Simulation summary

| crystal | space group | functional | result |
|---|---|---|---|
| orthorhombic CaZrO3 | Pnma | r2SCAN | explicit (electron-phonon) part of the temperature derivative of the energy gap at room temperature -0.51 meV/K; electron-phonon zero-point renormalization of the band gap (fixed lattice) -489 meV; electron-phonon renormalization of the band gap at room temperature (fixed lattice) -560 meV |
| tetragonal Al₂SbAs | I4̄2d | r2SCAN | explicit (electron-phonon) part of the temperature derivative of the energy gap at room temperature -0.37 meV/K; electron-phonon zero-point renormalization of the band gap (fixed lattice) -64 meV; electron-phonon renormalization of the band gap at room temperature (fixed lattice) -139 meV |
| cubic In₃GaP₄ | P4̄3m | r2SCAN | temperature coefficient of the band gap at room temperature -0.34 meV/K; zero-point renormalization of the band gap -75 meV; band-gap renormalisation ΔEg at room temperature -141 meV; ΔEg (0 K → 300 K) -66 meV; average ion-clamped dielectric constant 9.70 |
| monoclinic IrN₂ (iridium pernitride) | P2₁/c | r2SCAN | explicit (electron-phonon) part of the temperature derivative of the energy gap at room temperature -0.20 meV/K; electron-phonon zero-point renormalization of the band gap (fixed lattice) -87 meV; electron-phonon renormalization of the band gap at room temperature (fixed lattice) -121 meV |